[PET-OMat-S (machine-learned potential)] ScZrGa2Ge2 (space group Amm2), V_Ga[0] (site 1 of 2), 36-atom supercell, referenced to the pure elements: formation enthalpy = 0.83 eV
[PET-MAD-S 1.6 (machine-learned potential)] Hf10CuSn7 (space group P-31m), neutral Hf vacancy (14-fold site), 36-atom cell, from the pure elements: formation enthalpy = 2.29 eV
[PBE] ScIn2AlN4 (space group C2/m), N_i[0], 32-atom supercell, referenced to the pure elements (remark: doubtful: it includes the strain energy of another functional's geometry): formation enthalpy = 2.87 eV
[PET-OMat-S (machine-learned potential)] sphalerite (ZnS), V_Zn[0], 32-site supercell, μ_S at the S-rich limit: formation enthalpy = 2.55 eV
[r²SCAN] SnSb2S2Te2, S_Te[0] (next to 3 Sb) in a sheet, -0.5% equibiaxial in-plane strain on a 28-atom cell, with the pure elements as reservoirs (remark: doubtful: it includes the strain energy of another functional's geometry): formation enthalpy = -0.20 eV
[PBE] Cu, V_Cu[0], 27-atom supercell, referenced to the pure elements (remark: doubtful: it includes the strain energy of another functional's geometry): formation enthalpy = 0.71 eV [experimental value: Cu (fcc, Fm-3m): vacancy formation energy = 1.28 eV]
[PET-MAD-S 1.6 (machine-learned potential)] TaNbC2 (space group P-3m1), V_Ta[0], 32-atom supercell, referenced to the pure elements: formation enthalpy = 5.45 eV
[MACE-MPA-0+D3(BJ) (machine-learned potential)] Mg3Zn5O8 (space group Amm2), V_Mg[0] (site 2 of 2), 32-atom supercell, referenced to the pure elements: formation enthalpy = 7.25 eV
[PBE] Ge3Si (space group P-4m2), V_Ge[0] (next to 2 Ge and 2 Si), 32-site supercell, μ_Ge at the Ge-rich limit: formation enthalpy = 3.06 eV
[SCAN] NbMoSe2S2 (space group P3m1), neutral Se-on-Mo antisite, 24-atom cell, from the pure elements (remark: doubtful: it includes the strain energy of another functional's geometry): formation enthalpy = 5.43 eV
[PBEsol] Ge5SiN8 (space group I-4), V_Ge[0] (site 1 of 2), 28-atom supercell, referenced to the pure elements: formation enthalpy = 8.42 eV
[PBE] TaSTe (space group I-4m2), V_Ta[0], 24-atom supercell, referenced to the pure elements: formation enthalpy = 2.11 eV